Simulation summary

Formula  Space group  Method  CBM spin splitting (r2SCAN) [meV]  r2SCAN k-linear spin-splitting coefficient at the CBM [eV Å]  Relative weight of the Rashba component in the r2SCAN conduction-band-edge spin texture [%]  Fraction of the CBM spin texture along a single axis (r2SCAN) [%]  Overall uniaxial spin fraction at the conduction band minimum in r²SCAN [%]  Valley splitting at the valence band maximum (r2SCAN) [meV]
CdGa4Sb4Se  Imm2  r2SCAN with spin-orbit coupling  29  3.02  67  97  96  0.000